DFT results

[r2SCAN] CN (Pnnm), -1.5% biaxial strain in the (010) plane: lowest zone-centre optic mode frequency (negative when imaginary) = 326.2 cm^-1
[PET-OMat-S (machine-learned potential)] ordered Si0.5Ge0.5 (P-6m2): lowest zone-centre optic mode frequency (negative when imaginary) = 66.73 cm^-1
[r2SCAN] Co5Ni (P4/mmm), on the lattice of Rh5Ni: lowest zone-centre optic mode frequency (negative when imaginary) = 90.82 cm^-1
[r2SCAN] In3Al2SbAs4 (R3m): lowest zone-centre optic mode frequency (negative when imaginary) = 29.87 cm^-1, mean phonon thermal conductivity κ_ph at a temperature of 300 K = 10.62 W m⁻¹ K⁻¹, in-plane (⊥ c) lattice thermal conductivity at 300 K = 13.14 W m⁻¹ K⁻¹, direction-averaged lattice contribution to the thermal conductivity at 300 K with every element isotopically pure = 10.64 W m⁻¹ K⁻¹
[r²SCAN+D3(BJ)] Bi2ScAlO6 (R3), -0.75% biaxial strain in the (0001) plane: lowest zone-centre optic mode frequency (negative when imaginary) = 79.52 cm^-1, ⟨ε_∞⟩ = 5.600, long-wavelength index of refraction (isotropic average) = 2.366, extraordinary minus ordinary refractive index = -0.060
[PET-OMat-S (machine-learned potential)] ScPdP (P-62m): lowest zone-centre optic mode frequency (negative when imaginary) = 81.69 cm^-1
[PBEsol] Ba4SeS2Te (Pmmm), +1% uniaxial strain along [001]: lowest zone-centre optic mode frequency (negative when imaginary) = 39.28 cm^-1, ⟨ε_∞⟩ = 5.469, long-wavelength index of refraction (isotropic average) = 2.339
[HSE06] PdAuNiSn2 (P3m1): lowest zone-centre optic mode frequency (negative when imaginary) = 60.94 cm^-1
[HSE06] Al4RhNi (I422): lowest zone-centre optic mode frequency (negative when imaginary) = 128.1 cm^-1
[HSE06] PdGaSn (F-43m): lowest zone-centre optic mode frequency (negative when imaginary) = 128.3 cm^-1
[LDA] ZrTi2N (Cmmm): lowest zone-centre optic mode frequency (negative when imaginary) = 181.8 cm^-1
[SG4] ordered In0.5Ga0.5As (Cm): lowest zone-centre optic mode frequency (negative when imaginary) = 36.84 cm^-1
[PBEsol] ZrZn3 (Pm-3m): lowest zone-centre optic mode frequency (negative when imaginary) = 111.0 cm^-1
[PBEsol] InGaSbP (P4/nmm): lowest zone-centre optic mode frequency (negative when imaginary) = 30.17 cm^-1
[r²SCAN+D3(BJ)] SiCl3 (R-3), at 8 GPa: lowest zone-centre optic mode frequency (negative when imaginary) = 70.18 cm^-1
[PBEsol] CsRbLiAlH6 (P3m1): lowest zone-centre optic mode frequency (negative when imaginary) = 53.99 cm^-1, ⟨ε_∞⟩ = 3.442, long-wavelength index of refraction (isotropic average) = 1.855, extraordinary minus ordinary refractive index = 0.020